Simulation summary

Calculations on the reaction O-[C3H9Si]* + Si2Cl6 → O-Si(SiCl3)Cl2* + [C3H9Si]Cl at a full inhibitor layer of (dimethylamino)trimethylsilane (bound by SiMe3(NMe2) + H* → SiC3H9* + C2H7N; 2.8 per nm²) on amorphous SiO2 with 4.1 OH per nm² (1.45 nm² cell, gas at 10 Pa) with transition-state theory on rev-vdW-DF2//r2SCAN+rVV10 (remark: not checked against measurements; an unconfirmed saddle; one patch of a glass that a learned potential made; the slab has a lower form; with estimated vibrations) yield a log10 of the net rate per site in s⁻¹, ignoring competing reactions (250 °C) of -18.7, a log10 of the net rate per site in s⁻¹, ignoring competing reactions (400 °C) of -14.9 and a log10 of the net rate per site in s⁻¹, ignoring competing reactions (550 °C) of -12.4.
Calculations on adsorbed SiH₄ on the Si-terminated (111) surface of C54-phase TiSi₂ at a N(CH₃)₂ precoverage of 3.7 nm⁻² (simulation cell of 1.36 nm² in the surface plane) with RPBE//rev-vdW-DF2 (remark: a rough estimate, and no saddle) yield an energy to press the molecule through the layer, relative to the gas of 0.42 eV.
Calculations on the reaction O-H* + O-SiH3* → (O)2SiH2* + H2 (later ligand exchange; following O-H* + SiH3(NiPr2) → O-SiH3* + HNiPr2; the grafted Si is bonded to one O of the surface) on amorphous InGaZnO4 with 6.9 OH per nm² (1.16 nm² cell) with RPBE//r2SCAN+rVV10 (remark: not checked against measurements; may be largely strain; one patch of a glass that a learned potential made) yield a reaction energy (to the separated products) of -0.62 eV, a reaction energy (to the adsorbed products, before desorption) of -0.56 eV and a desorption energy of the gaseous product of -0.05 eV.
With B3LYP-D4/C-PCM, we obtain for the second transition state in the aqueous cleavage of the Ge-N bond of Ge(OH)3-NH2 (a cluster model of the oxidised surface of a nitride of Ge) by HF (3 further explicit waters, etchant at 1 mol/L, associative path; at this point: Ge-N breaks) (remark: a structure keeps a stray imaginary mode) a Ge-N distance (bond to the leaving group) of 2.940 Å and a magnitude of the imaginary frequency of 149 cm-1.